First-principles data

Task: estimate the r2SCAN+rVV10 result for Cu₂ZnSiTe₄ in Pmn2₁.
Answer: volume 26.2 Å³/atom

Q: What does r2SCAN+rVV10 give for K₃Al₂F₉ (potassium aluminum fluoride) in P6₃/m?
A: The volume is 19.4 Å³/atom.

Task: estimate the r²SCAN result for V₄Pt₂C₃ (vanadium platinum carbide) in P-3m1.
Answer: volume 10.9 Å³/atom

Task: estimate the HSE06 result for ScIn₅GaAl₅TeS₁₇ in P1.
Answer: volume 24.9 Å³/atom